According to PBE, the (11-20) surface of VN (space group P63/mmc) (5.5 Å film) has a γ_surf of 2.66 J/m^2.

At the MACE-MPA-0 (machine-learned potential) level, the (110) face of AlNiMnSi (space group F4̄3m, cubic) (4.0 Å film) shows a γ_surf of 1.19 J/m^2.

At the BLYP level, the (010) face of Nb₂SC (space group Imm2, orthorhombic) (6.4 Å film) (remark: doubtful: it includes the strain energy of another functional's geometry) shows a γ_surf of 1.20 J/m^2.

According to MACE-MPA-0 (machine-learned potential), the (010) face of Zn₂CdMgO₄ (space group Cm, monoclinic) (6.7 Å film) has a γ_surf of 0.84 J/m^2.

At the MACE-MPA-0 (machine-learned potential) level, the (010) face of ZrTiCrN₃ (space group Imm2, orthorhombic) (8.8 Å film) shows a γ_surf of 1.24 J/m^2.

At the MACE-MPA-0+D3(BJ) (machine-learned potential) level, the (11-20) surface of InAlAs2 (space group P3m1) (4.1 Å film) shows a γ_surf of 0.65 J/m^2.

According to LDA, the (001) face of FeKCl₃ (space group Pnma, orthorhombic) (7.1 Å film) (remark: doubtful: it includes the strain energy of another functional's geometry) has a γ_surf of 0.36 J/m^2.

According to PBEsol, the (11-20) surface of Pb3Sn2S2Se3 (space group R-3m) (6.4 Å film) (remark: doubtful: it includes the strain energy of another functional's geometry) has a γ_surf of 0.62 J/m^2.